1. Mg2Cd4Se4TeS (Cm), keeping the Mg2Zn4Se4TeS lattice: HSE06 (remark: doubtful: a control may not isolate what it is meant to, or may not be quite as described) electron effective mass 0.16 electron masses
2. Ti3MoAl2 (P-3m1): EAM (force field) (remark: without LO-TO splitting) highest zone-center phonon 272 cm⁻¹
3. Ca3GeSe4 (P4/mmm): GLLB-SC hole mass (harmonic mean over directions) 0.204 m_e
4. SiF4 (C2/c), (001) plane strained biaxially by +2%: HSE06+BSE binding energy of the lowest direct exciton 3.357 eV, energy of the lowest bright exciton 7.996 eV, refractive index at 589 nm with excitons 1.351
5. V4CoSe8 (C2/m), keeping the Ti4CoSe8 lattice: HISS magnetic moment 0.54 μB per atom
6. Sc4PtNi2Ga (R-3m): PBEsol lowest optical phonon at the zone centre (negative if imaginary) 56.78 cm⁻¹
7. HfScLiCuSn4 (Pmm2): rSCAN (remark: doubtful: it includes the strain energy of another functional's geometry) formation energy -0.32 eV per atom
8. Sc2Se3 (Fddd), (001) plane strained biaxially by +1%: r2SCAN volume 24.7 Å³ per atom